First-principles data

orthorhombic Y4Pd3Si [Pmm2] by r²SCAN -> EFG tensor eigenvalue Vzz for Si -1.21 ×10²¹ V/m², asymmetry parameter of the electric field gradient at Si 0.63